Simulation summary

a-SiO$_{2}$ slab with 4.1 surface OH per nm², reaction WF6 → WF5* + F* at a full inhibitor layer of acetic acid (bound by AcOH + OH* → C2H3O2* + H2O; 3.4 per nm²), less one molecule per cell,, in-plane cell area 1.45 nm² by HSE06-D3(BJ)//r2SCAN+rVV10 (remark: not checked against measurements; one patch of a glass that a learned potential made; the slab has a lower form) => ΔE$_{TS}$ (vs. separated reactants) 1.05 eV, surface reaction barrier starting from the adsorbed state 1.47 eV, change in transition-state energy due to the inhibitor (inhibited − uninhibited, most favorable site on each) 0.61 eV, reaction energy with the products still adsorbed, referenced to the separated reactants -0.14 eV